[r²SCAN+rVV10] CsRb4Li4Mg6H7F14 in Cmmm, No. 65: ΔH_f = -2.44 eV atom⁻¹
[r²SCAN+U] Ni(ClO4)Cl in C2/c, No. 15: bulk elastic modulus = 38 GPa
[r²SCAN+rVV10] Tl2GeS4 in P21/c: maximum acousto-optical figure of merit n⁶p²/(ρv³) for longitudinal sound waves = 263.81 10⁻¹⁵ s³/kg, highest value of the Brillouin figure n⁷p²/(ρv) = 3614.9 10⁻⁹ m² s/kg, mean refractive index change per unit pressure = 81.97 10⁻³ per GPa, highest photoelastic stress coefficient = 54.4 per TPa
[r²SCAN+rVV10] Li2Ti3Fe2Co2Ge3 in Imm2, No. 44: total magnetic moment per atom = 0.00 Bohr magnetons per atom